First-principles data

crystal & space group & case & theory & remark & result \\
\hline
TlTi$_{5}$Se$_{8}$ & C2/m & neutral interstitial Tl (Tl$_{\mathrm{i}}$), cell size N$_{atoms}$ = 28 & DFT-r2SCAN & - & density of states N(E) averaged over approximately E$_{F}$ ± 0.4 eV 0.615 states/eV per atom \\
NbMn(10-10) slab & R-3m & 4.3 Å slab & DFT-PBE & doubtful & density of states N(E) averaged over approximately E$_{F}$ ± 0.2 eV 1.556 states/eV per atom \\
rock-salt HfN & Fm-3m & - & WC & - & density of states N(E) averaged over approximately E$_{F}$ ± 0.4 eV 0.315 states/eV per atom \\
ordered Ge$_{1.5}$Si$_{1.5}$N$_{4}$ & R3 & neutral Ge vacancy (V$_{\mathrm{Ge}}$), cell size N$_{atoms}$ = 28 & DFT-r2SCAN & - & total magnetic moment per cell 4 μB; highest spin moment of any atom 0.569 μB \\
ordered In$_{0.5}$Ga$_{0.5}$N & - & (010) surface slab, thickness ≈ 12 Å, indices referred to the ordered cell & WC & - & conduction band minimum below the vacuum level 4.61 eV \\
TiVO$_{4}$(100) slab & Pmn2$_{1}$ & 4.4 Å slab & DFT-r2SCAN & - & highest spin moment of any atom 0.733 μB \\
rhombohedral Sb & R-3m & Te substituting for Sb, 1 in 32 & rSCAN & doubtful: it includes the strain energy of another functional's geometry & substitutional energy 0.40 eV \\
ordered Sc$_{0.75}$Al$_{0.25}$N & C2/m & neutral Sc-on-Al antisite defect (Sc$_{\mathrm{Al}}$), 32-atom supercell, referenced to the pure elements & DFT-PBEsol & - & formation energy E$_{f}$ -1.82 eV \\